crystal	symmetry	case	functional	result
LaBi2ScO6	R3	-	GGA-PBE	mean atomic volume 16.0 A^3/atom
Zr2WTiSi4	Pm	-1.6% uniaxial strain along [100]	r²SCAN	unit cell dimension a 5.036 angstrom; b 3.757 angstrom; c-axis length 6.690 angstrom; ρ_calc 6.912 g cm⁻³; mean distance to the closest neighbouring atom 2.516 angstrom; shortest Si–X distance (X in the first shell) 2.395 angstrom